{"compound": "monoclinic ordered Cd₀.₇₅Hg₀.₂₅Se₀.₅S₀.₅", "space_group": "Pm", "method": "DFT-PBE", "average nearest-neighbor distance around Se (CN = 4) [Å]": 2.679, "average nearest-neighbor distance around S (CN = 4) [Å]": 2.581}
{"compound": "monoclinic ordered Hg₀.₂₅Zn₀.₇₅Te₀.₇₅Se₀.₂₅", "space_group": "Cm", "method": "DFT-r2SCAN", "average nearest-neighbor distance around Se (CN = 4) [Å]": 2.569, "average nearest-neighbor distance around Te (CN = 4) [Å]": 2.684}
{"compound": "monoclinic lithium selenate (Li₂SeO₄)", "space_group": "P2₁/c", "method": "DFT-r2SCAN", "average nearest-neighbor distance around Se (CN = 4) [Å]": 1.643}
{"compound": "monoclinic La₂SeO₆", "space_group": "C2/c", "method": "DFT-PBEsol", "average nearest-neighbor distance around Se (CN = 4) [Å]": 1.660}